Within HSE06@PBE, HfGeSi4N8 in Pm (+2.4% biaxial strain in the (001) plane) is found to have a calculated minimum direct energy gap of 4.409 eV.
Mo2NbZr3N6 in Cm, No. 8 (-1% biaxial strain parallel to (010)) was studied in DFT-PBEsol, where its calculated bandgap energy equals 0.0 eV.
Al3Ga2P3As2 in R3m, No. 160 (+1.5% [0001] uniaxial strain) was studied in DFT-PBE, where its cell volume per atom equals 22 Å3/atom.
Within DFT-r2SCAN, CsCl-type TmCd in Pm-3m (remark: without LO-TO splitting) is found to have a maximum zone-center phonon frequency (no LO-TO splitting) of 111 1/cm.
Zr3Hf3N4O6 in Cm, No. 8 (applied [001]–[100] shear of +0.75%) was studied in MACE-MPA-0 (machine-learned potential), where its E_strained − E_unstrained equals 0.189 meV/atom and its shear stress equals 0.556 GPa.
TiTa2Sn2Se10 in P3m1, No. 156 was studied in vdW-DF-cx, where its electronic density of states near the Fermi level (within about 0.4 eV) equals 0.354 states/eV per atom.
Within WC, a 2D slab of Bi2MgSe4 (same cell size and shape as MgIn2Se4) is found to have a valence band maximum below the vacuum level of 4.9 eV.
VWGe2Si2 in P4mm, No. 99 was studied in MACE-MPA-0 (machine-learned potential), where its elastic stiffness constant C44 equals 118.5 GPa, its Poisson's ratio (Voigt–Reuss–Hill average) equals 0.205, its aggregate compressional wave velocity V_P equals 6.221 km/s, its transverse wave speed c_T in a polycrystalline solid equals 3.788 km/s and its Θ_D (elastic) equals 516.4 K.